Calculations on Ta3NbC4 in C2/m with r2SCAN yield a V/N of 11.2 Å3/atom. Calculations on HfZrO$_4$ in P2$_1$/c with r2SCAN yield a calculated direct band gap of 4.231 eV. Calculations on hcp Nb with PBE yield an average DOS within approximately ±0.2 eV of the Fermi level of 1.404 states/eV per atom and a ΔE vs. BCC of 292.9 meV/atom. With PBEsol, we obtain for Al2YLuO6 in #155 a V/N of 10.0 Å3/atom. With LDA, we obtain for In$_3$GaS$_4$ in I$\bar{4}$2m a lowest Γ-point phonon frequency excluding acoustic modes (imaginary reported as negative) of -48.55 cm^-1. With PBE, we obtain for C15 Au$_2$Na an average DOS within approximately ±0.2 eV of the Fermi level of 0.229 states/eV per atom. With PET-OMat-S (machine-learned potential), we obtain for ZrTiS$_4$ in P4/nbm (initial Pban structure) a formation enthalpy of -1.18 eV/atom. With PBEsol, we obtain for GaAlN$_2$ in Cm (-0.5% strain applied along the [010] axis) a CBM effective mass of 0.25 mₑ.